First-principles data

crystal & space group & theory & result \\
\hline
HgInNi3S2 & No. 166 & PBEsol & electrical resistivity due to phonon scattering at room temperature along the least resistive direction 17.10 micro-ohm cm; resistivity anisotropy ρ_max/ρ_min 1.70; resistivity due to phonon scattering at 77 K, calculated with Ziman's formula 3.11 micro-ohm cm; temperature coefficient of resistivity (TCR) due to electron-phonon scattering at room temperature 0.37 % per K; τ_Drude(300 K) 20.4 fs; unscreened plasma energy ħω_p calculated with the PBEsol functional 3.48 eV \\
CaNiBN & P4/nmm & PBEsol & electrical resistivity due to phonon scattering at room temperature along the least resistive direction 31.07 micro-ohm cm; resistivity anisotropy ρ_max/ρ_min 4.27; resistivity due to phonon scattering at 77 K, calculated with Ziman's formula 2.73 micro-ohm cm; temperature coefficient of resistivity (TCR) due to electron-phonon scattering at room temperature 0.477 % per K; τ_Drude(300 K) 21.1 fs; unscreened plasma energy ħω_p calculated with the PBEsol functional 2.36 eV \\
Ca2H12Na2Rh3 & No. 69 & PBEsol & electrical resistivity due to phonon scattering at room temperature along the least resistive direction 3.40 micro-ohm cm; resistivity anisotropy ρ_max/ρ_min 1.10; resistivity due to phonon scattering at 77 K, calculated with Ziman's formula 0.31 micro-ohm cm; temperature coefficient of resistivity (TCR) due to electron-phonon scattering at room temperature 0.627 % per K; τ_Drude(300 K) 71.6 fs; unscreened plasma energy ħω_p calculated with the PBEsol functional 4.41 eV \\
B2CTiZr & No. 160 & PBEsol & electrical resistivity due to phonon scattering at room temperature along the least resistive direction 6.77 micro-ohm cm; resistivity anisotropy ρ_max/ρ_min 1.04; line resistivity at 8 nm linewidth and 300 K (square cross-section) 36.7 micro-ohm cm \\
RhTe2 & No. 12 & r2SCAN & electrical resistivity due to phonon scattering at room temperature along the least resistive direction 18.37 micro-ohm cm; resistivity anisotropy ρ_max/ρ_min 6.05; phonon-limited resistivity at 77 K from the Ziman formula (r2SCAN) 4.64 micro-ohm cm; phonon-limited temperature coefficient of resistivity α (r2SCAN, 300 K) 0.356 % per K; Drude relaxation time at room temperature (r2SCAN) 32.9 fs; plasma energy ħω_p (r2SCAN) 2.33 eV \\
LiPd & R-3m & r2SCAN & electrical resistivity due to phonon scattering at room temperature along the least resistive direction 2.30 micro-ohm cm; resistivity anisotropy ρ_max/ρ_min 4.45; phonon-limited resistivity at 77 K from the Ziman formula (r2SCAN) 0.49 micro-ohm cm; phonon-limited temperature coefficient of resistivity α (r2SCAN, 300 K) 0.37 % per K; Drude relaxation time at room temperature (r2SCAN) 40.7 fs; plasma energy ħω_p (r2SCAN) 6.22 eV \\
ThCr2Si2-type SrCo2Si2 & I4/mmm & PBEsol & electrical resistivity due to phonon scattering at room temperature along the least resistive direction 13.70 micro-ohm cm; resistivity anisotropy ρ_max/ρ_min 1.57; resistivity due to phonon scattering at 77 K, calculated with Ziman's formula 2.59 micro-ohm cm; temperature coefficient of resistivity (TCR) due to electron-phonon scattering at room temperature 0.38 % per K; τ_Drude(300 K) 19.7 fs; unscreened plasma energy ħω_p calculated with the PBEsol functional 3.71 eV \\
MgCu2-type Pt2Y & - & PBEsol & electrical resistivity due to phonon scattering at room temperature along the least resistive direction 53.72 micro-ohm cm; resistivity anisotropy ρ_max/ρ_min 1.00; resistivity due to phonon scattering at 77 K, calculated with Ziman's formula 12.26 micro-ohm cm; temperature coefficient of resistivity (TCR) due to electron-phonon scattering at room temperature 0.34 % per K; τ_Drude(300 K) 6.6 fs; unscreened plasma energy ħω_p calculated with the PBEsol functional 3.72 eV \\
PPt5Y & No. 123 & PBEsol & electrical resistivity due to phonon scattering at room temperature along the least resistive direction 15.41 micro-ohm cm; resistivity anisotropy ρ_max/ρ_min 1.21; resistivity due to phonon scattering at 77 K, calculated with Ziman's formula 2.91 micro-ohm cm; temperature coefficient of resistivity (TCR) due to electron-phonon scattering at room temperature 0.36 % per K; τ_Drude(300 K) 25.1 fs; unscreened plasma energy ħω_p calculated with the PBEsol functional 3.34 eV \\
Ni2PSiY & No. 107 & PBEsol & electrical resistivity due to phonon scattering at room temperature along the least resistive direction 8.44 micro-ohm cm; resistivity anisotropy ρ_max/ρ_min 2.00; resistivity due to phonon scattering at 77 K, calculated with Ziman's formula 1.52 micro-ohm cm; temperature coefficient of resistivity (TCR) due to electron-phonon scattering at room temperature 0.39 % per K; τ_Drude(300 K) 18.1 fs; unscreened plasma energy ħω_p calculated with the PBEsol functional 4.62 eV \\
CsCl-type IrSc & - & PBEsol & electrical resistivity due to phonon scattering at room temperature along the least resistive direction 3.21 micro-ohm cm; resistivity anisotropy ρ_max/ρ_min 1.00; resistivity due to phonon scattering at 77 K, calculated with Ziman's formula 0.52 micro-ohm cm; temperature coefficient of resistivity (TCR) due to electron-phonon scattering at room temperature 0.37 % per K; τ_Drude(300 K) 110.4 fs; unscreened plasma energy ħω_p calculated with the PBEsol functional 3.71 eV \\
MgNbNi2Sb2 & P-4m2 & PBEsol & electrical resistivity due to phonon scattering at room temperature along the least resistive direction 46.12 micro-ohm cm; resistivity anisotropy ρ_max/ρ_min 1.02; resistivity due to phonon scattering at 77 K, calculated with Ziman's formula 7.07 micro-ohm cm; temperature coefficient of resistivity (TCR) due to electron-phonon scattering at room temperature 0.36 % per K; τ_Drude(300 K) 11.4 fs; unscreened plasma energy ħω_p calculated with the PBEsol functional 3.04 eV \\